crystal	symmetry	method	calculated band gap Eg [eV]
Ag-Ni-Sn compound Ag5NiSn2	Pmmn	DFT-PBEsol	0.00